Simulation summary

AlN, lithium-titanium pair (Li_Al–Ti_Al), charge -2, spin 1/2, about Cs symmetry, nucleus: N with 3 Al at 1.85 to 1.89 Å and 1 Ti at 2.03 Å, 2.03 Å from the atom with the most spin, mean of 2 alike
functional: r2SCAN on HSE06 geometries
e²Qq/h (¹⁴N): -0.53 MHz
net spin within the atom's Voronoi cell: 0.023 electrons

BN (space group F-43m), C on N's site next to Si on B's site, charge +1, spin 1/2, about C3v symmetry, nucleus: N with 4 B at 1.56 Å, 4.95 Å from the atom with the most spin, mean of 3 alike
functional: r2SCAN on HSE06 geometries
remark: probably depends on the cell's size
e²Qq/h (¹⁴N): 0.09 MHz
net spin within the atom's Voronoi cell: 0.015 electrons